First-principles data

Within r2SCAN, H_i in a-In-Sn-Zn-O (In:Sn:Zn = 4:1:1) (charge +1, as a hydroxyl whose O is bonded to Sn at 2.04 Å, In at 2.12 Å, with the next O 1.53 Å from H) (remark: a learned potential made the glass; this method's wavenumbers just missed their lab check) is found to have a harmonic O-H stretch wavenumber of 2668 cm-1, a O-H bond length of 1.017 Å and a Bader charge of H of 0.64 e.